DFT results

* melt-quenched amorphous InGaZnO4 (quench rate 270 K/ps), O atom (bonded to 2 Ga and 1 Zn; 3.02 Å from the defect) at an O vacancy holding one H (charge +1; as H on metal; the missing O was bonded to 2 In and 2 Ga; nearest metals Ga at 1.8 Å, In at 2.1 Å, Ga at 2.3 Å, In at 2.5 Å and In at 3.6 Å): r2SCAN meta-GGA (remark: not checked against measurements; a learned potential made the glass; without the cell's charged background, about 0.2 eV higher per unit of positive charge; with the core hole its sign may differ) initial-state chemical shift of the O 1s binding energy from its mean in the defect-free film 0.64 eV, initial-state ΔBE(O 1s) vs. the same atom without the defect 0.07 eV
* amorphous In-Ga-Zn oxide (In:Ga:Zn = 2:1:1), O atom (neighbours Ga at 1.89 Å (which has 4 O), In at 2.11 Å (6 O), Zn at 2.14 Å (4 O), In at 2.25 Å (6 O); 3.95 Å from the defect) at an O vacancy (charge +2; the missing O was bonded to 2 In, 1 Ga and 1 Zn; nearest metals Zn at 2.2 Å, Ga at 2.4 Å, In at 2.4 Å, In at 2.6 Å and Zn at 3.5 Å): r2SCAN meta-GGA (remark: not checked against measurements; a learned potential made the glass; without the cell's charged background, about 0.2 eV higher per unit of positive charge; with the core hole its sign may differ) initial-state chemical shift of the O 1s binding energy from its mean in the defect-free film 0.49 eV, initial-state ΔBE(O 1s) vs. the same atom without the defect 0.70 eV
* a-InGaO (In:Ga = 2:1), O atom (bonded to 3 In and 1 Ga; 2.09 Å from the defect) at interstitial H (charge -1; as a hydroxyl; nearest metals In at 2.4 Å, In at 2.5 Å, In at 2.6 Å, Ga at 2.8 Å and In at 3.1 Å): r2SCAN meta-GGA (remark: not checked against measurements; a learned potential made the glass; the structure isn't a minimum in HSE06; it may ionize in a larger cell; metals trap two of the electrons, and in HSE06 such forms are almost never as stable as charge +1; without the cell's charged background, about 0.2 eV higher per unit of positive charge; with the core hole its sign may differ) initial-state chemical shift of the O 1s binding energy from its mean in the defect-free film -0.32 eV, initial-state ΔBE(O 1s) vs. the same atom without the defect -0.31 eV
* amorphous indium gallium zinc oxide with an atomic ratio of In:Ga:Zn = 1:3:2, O atom (neighbours Ga at 1.83 Å (which has 4 O), Ga at 1.85 Å (4 O), Zn at 1.96 Å (4 O)), pristine, quenched model 7: r2SCAN meta-GGA (remark: not checked against measurements; a learned potential made the glass) initial-state chemical shift of the O 1s binding energy from its mean in the defect-free film 0.45 eV
* amorphous indium gallium zinc oxide with an atomic ratio of In:Ga:Zn = 4:1:1, O atom (bonded to 3 In and 1 Ga; 2.97 Å from the defect) at an O vacancy holding two H (charge +2; as one H on metal and a hydroxyl; the missing O was bonded to 2 In, 1 Ga and 1 Zn; nearest metals In at 1.6 Å, Ga at 2.4 Å, In at 2.5 Å, Zn at 2.8 Å and In at 3.7 Å): r2SCAN meta-GGA (remark: not checked against measurements; a learned potential made the glass; without the cell's charged background, about 0.2 eV higher per unit of positive charge; with the core hole its sign may differ) initial-state chemical shift of the O 1s binding energy from its mean in the defect-free film -0.04 eV, initial-state ΔBE(O 1s) vs. the same atom without the defect 0.07 eV
* amorphous indium gallium zinc oxide with an atomic ratio of In:Ga:Zn = 3:1:2, O atom (bonded to 2 In, 1 Ga and 1 Zn; 3.59 Å from the defect) at an O vacancy (charge +2; the missing O was bonded to 1 In, 1 Ga and 2 Zn; nearest metals Zn at 2.0 Å, Zn at 2.3 Å, In at 2.6 Å, Ga at 2.6 Å and In at 3.3 Å): r2SCAN meta-GGA (remark: not checked against measurements; a learned potential made the glass; without the cell's charged background, about 0.2 eV higher per unit of positive charge; with the core hole its sign may differ) initial-state chemical shift of the O 1s binding energy from its mean in the defect-free film -0.23 eV, initial-state ΔBE(O 1s) vs. the same atom without the defect 0.09 eV
* amorphous indium gallium zinc oxide with an atomic ratio of In:Ga:Zn = 1:1:2, O atom (bonded to 2 In and 2 Zn; 3.68 Å from the defect) at interstitial H (charge +1; as a hydroxyl; nearest metals Zn at 2.5 Å, Zn at 2.6 Å, In at 2.8 Å, Zn at 2.8 Å and Zn at 2.9 Å): r2SCAN meta-GGA (remark: not checked against measurements; a learned potential made the glass; without the cell's charged background, about 0.2 eV higher per unit of positive charge; with the core hole its sign may differ) initial-state chemical shift of the O 1s binding energy from its mean in the defect-free film 0.00 eV, initial-state ΔBE(O 1s) vs. the same atom without the defect 0.18 eV
* amorphous indium gallium zinc oxide with an atomic ratio of In:Ga:Zn = 10:1:1, O atom (neighbours In at 2.08 Å (which has 5 O), In at 2.20 Å (5 O), In at 2.27 Å (6 O)), pristine, quenched model 1: r2SCAN meta-GGA (remark: not checked against measurements; a learned potential made the glass) initial-state chemical shift of the O 1s binding energy from its mean in the defect-free film 0.01 eV